Simulation summary

1. Ca2InGaAs2 (space group P4mm), external pressure of 3 GPa: PBEsol lowest optical phonon at the zone centre (negative if imaginary) 47.07 cm⁻¹
2. MgLaAg2Cu2 (space group P-3m1), on the lattice of MgLaAg2Zn2: HSE06 lowest optical phonon at the zone centre (negative if imaginary) 54.94 cm⁻¹
3. BaScPdCd (space group R3m): MACE-MPA-0 (machine-learned potential) lowest optical phonon at the zone centre (negative if imaginary) 60.00 cm⁻¹
4. BaSrLa4Cd2O10 (space group I422): PBEsol lowest optical phonon at the zone centre (negative if imaginary) -50.28 cm⁻¹, mean electronic relative permittivity 4.944, long-wavelength refractive index (mean over directions) 2.223, birefringence (extraordinary less ordinary index) 0.016